First-principles data

With LDA, we obtain for the hexagonal Hf<sub>4</sub>BiAsP<sub>2</sub> (11-20) surface (#187) (9.3 Å film) (remark: doubtful: it includes the strain energy of another functional's geometry) an E<sub>surf</sub> of 2.0 J m⁻². With r2SCAN, we obtain for the rhombohedral intermetallic FeCu<sub>2</sub>Al<sub>4</sub> (10-11) surface (#166) (10.5 Å film) an E<sub>surf</sub> of 1.6 J m⁻². Calculations on the (10-10) surface of hexagonal lanthanum gold gallium germanide (La<sub>3</sub>AuGa<sub>3</sub>Ge<sub>2</sub>) (#189) (6.3 Å film) with r2SCAN yield an E<sub>surf</sub> of 0.8 J m⁻². With PET-MAD-S 1.6 (machine-learned potential), we obtain for the trigonal In<sub>2</sub>AlNAs<sub>2</sub> (11-20) surface (#156) (7.9 Å film) an E<sub>surf</sub> of 0.5 J m⁻². With HSE06, we obtain for the monoclinic intermetallic SrAu<sub>2</sub>Sn<sub>2</sub> (100) surface (#11) (9.5 Å film) (remark: doubtful: it includes the strain energy of another functional's geometry) an E<sub>surf</sub> of 0.6 J m⁻². Calculations on the (11-20) surface of CdZn3Se2Te2 (R3m) (6.3 Å film) with HSE06 yield an E<sub>surf</sub> of 0.3 J m⁻². With PBEsol, we obtain for the orthorhombic Nb<sub>2</sub>Ni<sub>2</sub>GeSi (010) surface (#26) (14.2 Å film) an E<sub>surf</sub> of 2.6 J m⁻². With MACE-MPA-0 (machine-learned potential), we obtain for the (11-20) surface of rhombohedral tantalum vanadium molybdenum carbide (TaVMoC<sub>2</sub>) (#160) (6.0 Å film) an E<sub>surf</sub> of 2.8 J m⁻².